{"formula": "Al₃ZnCu₄", "sg": "Pmma, no. 51", "xc": "r2SCAN", "lattice parameter along the a axis [angstrom]": 8.406, "b [angstrom]": 5.586, "unit cell dimension c [angstrom]": 4.369}
{"formula": "RhMo₂Ti₂(110)", "sg": "I4/mmm, no. 139", "case": "slab thickness = 8.8 Å", "xc": "r2SCAN", "density of states within about 0.2 eV of the Fermi energy [states/eV per atom]": 0.745}
{"formula": "Hf4SiN3", "sg": "P63/mmc", "case": "S substituting for N (site 1 of 2), 1 in 18", "xc": "HISS", "remark": "doubtful: the k-mesh, or the interpolation on it, may be too coarse", "density of states within about 0.4 eV of the Fermi energy [states/eV per atom]": 0.297}
{"formula": "CoRuY₂Si₂", "sg": "P4̄m2, no. 115", "case": "Hᵢ×, 24-atom host supercell", "xc": "LDA", "density of states within about 0.4 eV of the Fermi energy [states/eV per atom]": 0.570}